Calculated properties

At the DFT-HSE06 level, ZrCs₂Cl₄Br₂(100) surface (space group C2/m) (12.8 Å thick film) shows a computed band gap of 4.53 eV.